Computed values

With B3LYP-D4/C-PCM with 12 explicit outer waters, we obtain for the aqueous [Sn(OH)₅(H₂O)]⁻ ion (octahedral, singlet) an average Sn–OH bond length of 2.073 Å, a mean Sn–O(water) bond distance of 2.249 Å, an average number of H-bonds donated to outer-shell waters of 6.5 and a mean count of accepted hydrogen bonds from outer-sphere water of 9.